Computed values

S at the Σ5(001) twist GB in fcc Ir, sitting substitutionally on Ir positions, solute excess counted as 1.35 solute atoms per nm² / r²SCAN / d_min(S-Ir) 2.22 Å / Bader-analysis charge state of the sulfur solute (negative = electrons gained) -0.25 e / segregation-induced normal expansion of the grain boundary, relative to the undecorated boundary 0.01 Å